First-principles data

When LuHCl [R-3m] is calculated with vdW-DF-cx, the calculated bandgap energy is 0.00 eV.
When Ni2AuGa [P4/mmm] (+2.4% biaxial (001) strain at constant perpendicular cell length) is calculated with r²SCAN, the D(E) averaged from about 0.2 eV below to about 0.2 eV above E_F is 0.463 states/eV per atom, the mean magnitude of the group velocity on the Fermi surface is 2.237 10⁵ m/s, the elastic strain energy is 16.72 meV per atom and the mean in-plane stress σ_∥ (positive = tensile) is 8.164 GPa.
We ran SevenNet-l3i5 (machine-learned potential) on Pt2Ag3 [Immm] and found that its mean atomic volume is 17.0 Å³/atom.
We ran r²SCAN on Ag2ZnSiTe4 [I-42m] and found that its mean atomic volume is 30.0 Å³/atom.